compound	system	method	remark	initial-state ΔBE(O 1s) vs. the O mean in the defect-free film [eV]	O 1s binding energy shift in the initial-state approximation, relative to the same atom without the defect [eV]
amorphous InGaZnO4 (cooled at 3 K/ps)	O atom (bonded to 2 Ga and 1 Zn; 3.49 Å from the defect) at an O vacancy holding two H (charge +2; as one H on metal and a hydroxyl; the missing O was bonded to 2 In and 1 Ga; nearest metals Ga at 1.9 Å, In at 2.0 Å, In at 2.3 Å, Ga at 3.3 Å and Zn at 3.6 Å)	r2SCAN	not checked against measurements; a learned potential made the glass; without the cell's charged background, about 0.2 eV higher per unit of positive charge; with the core hole its sign may differ	-0.14	0.05